At the r²SCAN+U level, orthorhombic ZnNi4O6 in Cmcm, orthorhombic shows a 3d-projected electron count per Zn site in the occupied bands of 9.9, a Zn 3d-band center vs. E_F (occupied states) of -5.15 eV, a 3d-projected electron count per Ni site in the occupied bands of 8.1, a Ni 3d-band center vs. E_F (occupied states) of -3.36 eV, a 2p-projected electron count per O site in the occupied bands of 5.1 and an O 2p-band center vs. E_F (occupied states) of -3.64 eV.